Simulation summary

CuPdAu7 (space group P312) was studied in PET-OMAD-S (machine-learned potential), where its bulk modulus equals 166 GPa. A neutral Sn vacancy in Y2InSn2 (space group P4/mbm) (30-atom cell) was studied in GAM, where its density of states within about 0.4 eV of the Fermi level equals 0.555 states/eV per atom. Within HSE06, a neutral missing silicon atom in USiS (space group P4/nmm) (24-atom simulation cell, with respect to the elemental phases) (remark: doubtful: it includes the strain energy of another functional's geometry) is found to have a formation energy of 1.81 eV. Within PBEsol, Sr3VPO8 (space group R3m) is found to have an energy of mixing from Sr3V2O8 and Sr3P2O8 in the R-3m structure of 8.234 meV/atom. A neutral Sn-on-Au antisite (next to 5 In and 3 Sb) in Au4In3Sn3Sb2 (space group Cm) (36-atom cell, from the pure elements) was studied in PET-OMAD-S (machine-learned potential), where its formation energy equals 0.95 eV. Within r2SCAN+D3(BJ), a tantalum substitutional on hafnium (site 2 of 2) in Hf4ZrS10 (space group P-3m1) (1 in every 12 substituted) is found to have a substitution energy of 2.43 eV. The (101) face of Ag2TeI4 (space group I4/m) (film 11.0 angstroms in thickness) was studied in optB88-vdW, where its electron affinity equals 4.12 eV. Within PET-OMat-S (machine-learned potential), Nb3VCr2Co2 (space group I4mm) is found to have a shear modulus (Hill average) of 55.73 GPa, a Young's modulus (Hill average) of 152.5 GPa, a highest zone-centre vibration of the computed cell of 287.9 cm⁻¹, an energy of mixing from V2CrCo and Nb2CrCo in the P4/mmm structure of 24.28 meV/atom, a Poisson's ratio (Hill average) of 0.368 and a longitudinal speed of sound in a polycrystal of 5.729 km/s.